| crystal | functional | remark | C-Si separation at the saddle point for the dissociating bond [angstrom] | modulus of the imaginary harmonic frequency of the transition structure on a rigid slab [1/cm] | net QTAIM charge on the adsorbate in the transition state [e] | ΔZPE‡ (forward) [eV] |
|---|---|---|---|---|---|---|
| breakdown of SiCl3CH3 already adsorbed on Co/Si-terminated CoSi2(110) into CH3* and SiCl3* | rev-vdW-DF2 | a lower path, on which other bonds change too, may exist | 2.16 | 587 | -0.49 | -0.06 |